We ran optB88-vdW on a (11-20) slab of Zr3NbN4 (space group R-3m) (film 4.8 angstroms in thickness) and found that its work function is 3.6 eV.
When antimony replacing tellurium (site 6 of 6) in HfMo3Se2Te6 (space group P3m1) (substitution level 1/24) is calculated with rVV10, the mean density of states in a window of roughly ±0.4 eV centred on EF is 0.290 states/eV per atom.
We ran DD-RSH-CAM on tin replacing iridium in CsBaIrH6 (space group F-43m) (substitution level 1/8) and found that its computed maximum bandgap in the neighbourhood of the Fermi energy is 4.061 eV, its computed electronic gap between occupied and empty levels is 1.421 eV, its net spin magnetization integrated over the cell is 1 μ_B and its largest atomic spin magnetic moment is 0.022 μ_B.
We ran r²SCAN on a neutral gold vacancy in SrAu3Ag2 (space group P6/mmm) (36 atoms per supercell) and found that its average outward movement of the atoms coordinating the defect site is -0.056 Å and its largest displacement of a host atom is 0.092 Å.
When a (1 0 0) slab of MgCd2O3 (space group Cmc21) (film 15.8 angstroms in thickness) is calculated with r2SCAN+D3(BJ), the E_surf is 1.2 J/m^2.
We ran DFT-LDA on the (001) surface of SnGe2 (space group Cmcm) (13.7 Å film, hydrogen-capped) and found that its work function is 3.8 eV.
We ran r²SCAN on Ti3Fe2Pd (space group P4/mmm) and found that its mean density of states in a window of roughly ±0.2 eV centred on EF is 0.531 states/eV per atom.
When a neutral As-on-Co antisite in Sc5Co2As (space group Fmmm) (32-atom cell, from the pure elements) is calculated with GGA-PBEsol, the E_form is -2.5 eV.
When neutral silver in an interstitial position in ZnN6 (space group P1) (28 atoms per supercell) is calculated with r²SCAN, the largest displacement of a host atom is 0.520 Å.
When the (010) surface of Cd2HgS2Te (space group Imm2) (12.9 Å film) is calculated with HISS, the computed band gap Eg is 1.6 eV.
When Se substituting for O (site 3 of 4) in Ba2VO4 (space group P21/c) (1 in 16) is calculated with r²SCAN, the net spin magnetization integrated over the cell is 4 μ_B and the largest atomic spin magnetic moment is 0.726 μ_B.
We ran OFR2 on a neutral silicon vacancy (5-fold site) in Sr2Pt4NiSi3 (space group P-4m2) (30 atoms per supercell) and found that its mean density of states in a window of roughly ±0.4 eV centred on EF is 0.651 states/eV per atom.
We ran HSE on Pt13Ag3 (space group P-6m2) and found that its mean density of states in a window of roughly ±0.4 eV centred on EF is 0.719 states/eV per atom.
We ran DFT-LDA on VMo2CrN4 (space group P-6m2) and found that its mean density of states in a window of roughly ±0.2 eV centred on EF is 0.472 states/eV per atom.
When nickel replacing chromium in PdCr2Te4 (space group I41/amd) (substitution level 1/8) is calculated with BLYP (remark: doubtful: it includes the strain energy of another functional's geometry), the substitution energy E_sub is 0.6 eV.
When a (1 0 0) slab of Nb6MoRu (space group I4/mmm) (film 4.5 angstroms in thickness) is calculated with r²SCAN, the mean nearest-neighbour (NN) spacing is 2.604 Å, the slab thickness d between the centres of the outermost atoms is 2.246 Å and the shortest nearest-neighbor distance is 2.540 Å.
We ran r²SCAN on a (0 0 1) slab of CoPd2 (space group Immm) (film 12.1 angstroms in thickness) and found that its E_surf is 1.7 J/m^2.
When a neutral sulfur vacancy (site 2 of 8) in WMo2SnS8 (space group P3m1) (36 atoms per supercell, pure elements as reference) is calculated with rVV10, the E_form is 3.3 eV.
When a neutral Hg vacancy in SrHgO2 (space group R-3m) (28-atom cell, from the pure elements) is calculated with PBEsol+D3(BJ) (remark: doubtful: it includes the strain energy of another functional's geometry), the E_form is 4.2 eV.
When Li4SnPbS4Se2 (space group Cm) is calculated with HSE, the ρ is 3.723 g/cc, the mean nearest-neighbour (NN) spacing is 2.434 Å, the cell parameter a is 7.033 Å, the lattice parameter b is 12.23 Å, the cell parameter along the c axis is 6.637 Å and the β (conventional cell) is 90.13 °.
When a (11-20) slab of Ru3Rh3Co (space group R3m) (film 6.6 angstroms in thickness) is calculated with SOGGA (remark: doubtful: it includes the strain energy of another functional's geometry), the E_surf is 3.1 J/m^2.
When Ag5RhCo6Al4 (space group Fmm2) is calculated with HSE (remark: doubtful: it includes the strain energy of another functional's geometry), the alloy formation enthalpy from the Pm parent compounds Rh3Co3Al2 and Ag3Co3Al2 is 24.45 meV/atom.
We ran PET-OMat-S (machine-learned potential) on Ti2Rh2ZnCu (space group C2/m) (remark: doubtful: the cell and its end members may not have kept one structure) and found that its alloy formation enthalpy from the Cmcm parent compounds TiRhZn and TiRhCu is -8.259 meV/atom.
We ran vdW-DF-C09 on Hf substituting for Nb (site 3 of 3) in TaNb5Mo6 (space group C2/m) (1 in 10) and found that its mean density of states in a window of roughly ±0.4 eV centred on EF is 0.782 states/eV per atom.